| formula | space group | method | formation energy per atom [eV per atom] |
|---|---|---|---|
| barium magnesium niobate | P-3m1 | r²SCAN | -3.2 |
| CuGa2SbTe2 | I-4m2 | r²SCAN | -0.3 |